Computed values

When the point defect V<sub>Pd</sub>[0] (8-fold site) in Pd<sub>4</sub>CuAl<sub>3</sub> [P4/mmm] (supercell of 32 atoms) is calculated with AM05, the density of states within about 0.4 eV of the Fermi level is 0.341 states/eV per atom. When the point defect Sc<sub>Y</sub> in Y<sub>3</sub>Rh<sub>9</sub>Sn<sub>3</sub>Si<sub>2</sub> [P-62m] (1 out of 6) is calculated with HSE06, the density of states within about 0.4 eV of the Fermi level is 0.194 states/eV per atom. We ran PBEsol on the point defect Hg<sub>Zn</sub> (site 2 of 2) in Zr<sub>4</sub>NiZn<sub>3</sub> [P4/mmm] (1 out of 12) and found that its density of states within about 0.4 eV of the Fermi level is 0.819 states/eV per atom. We ran PBEsol on ScHfN<sub>2</sub> [P6<sub>3</sub>/mmc] and found that its density of states within about 0.4 eV of the Fermi level is 0.263 states/eV per atom. We ran PBEsol on the point defect Ag<sub>Zn</sub> in CaRhZn [C2/m] (1 out of 12) (remark: doubtful: it relaxed to a cell whose proportions differ from the given one's by over 8%) and found that its density of states within about 0.4 eV of the Fermi level is 0.583 states/eV per atom. When a neutral Ge vacancy in Sn4GeSi3 [P1] (32-atom cell) is calculated with PBEsol, the density of states within about 0.4 eV of the Fermi level is 0.206 states/eV per atom. We ran PBEsol on BaIrRhGa<sub>5</sub> [C2/m] and found that its density of states within about 0.4 eV of the Fermi level is 0.450 states/eV per atom and its energy of mixing from BaIr2Ga5 and BaRh2Ga5 in the Immm structure is -0.723 meV/atom. When the point defect V<sub>Y</sub>[0] (next to 1 Au and 2 Ge) in Y<sub>8</sub>AuGe<sub>5</sub> [I-4] (supercell of 28 atoms) is calculated with PBEsol, the density of states within about 0.4 eV of the Fermi level is 0.570 states/eV per atom. When the point defect V<sub>Ba</sub>[0] in Ba<sub>2</sub>Ag<sub>3</sub>ZnAl<sub>4</sub> [P-4m2] (supercell of 40 atoms) is calculated with rev-vdW-DF2, the density of states within about 0.4 eV of the Fermi level is 0.589 states/eV per atom. We ran PBEsol on the point defect Ga<sub>Pd</sub> in TaPd [P4/nmm] (1 out of 16) and found that its density of states within about 0.4 eV of the Fermi level is 0.676 states/eV per atom. We ran SOGGA on Ge<sub>7</sub>C [Pm] and found that its density of states within about 0.4 eV of the Fermi level is 0.129 states/eV per atom. We ran r2SCAN on a neutral Si vacancy in ScNbSi [I4/mmm] (30-atom cell) and found that its density of states within about 0.4 eV of the Fermi level is 0.837 states/eV per atom. When the point defect V<sub>Ru</sub>[0] (11-fold site) in ZrRu<sub>6</sub>P<sub>4</sub> [P-6m2] (supercell of 33 atoms) is calculated with r2SCAN, the density of states within about 0.4 eV of the Fermi level is 0.403 states/eV per atom. We ran r²SCAN+D3(BJ)-ATM+SOC on Zn substituting for Cu in HfCuSn [P31m] (1 in 9) and found that its density of states within about 0.4 eV of the Fermi level is 0.434 states/eV per atom. When a neutral Rh vacancy (site 1 of 4) in Nb2Rh9Zn [P4/mmm] (48-atom cell) is calculated with HSE03, the density of states within about 0.4 eV of the Fermi level is 0.610 states/eV per atom. We ran vdW-DF3-opt1 on the point defect V<sub>Si</sub>[0] (next to 4 Ga, 1 Si and 5 W) in W<sub>2</sub>GaSi<sub>3</sub> [P4mm] (supercell of 24 atoms) and found that its density of states within about 0.4 eV of the Fermi level is 0.492 states/eV per atom.